Calculated properties

| Formula | Symmetry | System | Functional | Total spin magnetic moment of the cell [Bohr magnetons] | Largest atomic spin magnetic moment [Bohr magnetons] |
|---|---|---|---|---|---|
| zirconium titanate (ZrTiO4) | C2/m, no. 12 | point defect Nb_Ti, substituted fraction x = 1/6 | GGA-PBEsol | 0.999 | 0.135 |